Computed values

formula; space group; method; result
MnSb2Te4; R-3m; PBE; "ρ_calc 6.06 g/cm^3; energy relative to competing phases 35 meV per atom; cohesive energy per atom 2.82 eV per atom"
H4P3O2Cl7; P1; r²SCAN+D4; ρ_calc 1.76 g/cm^3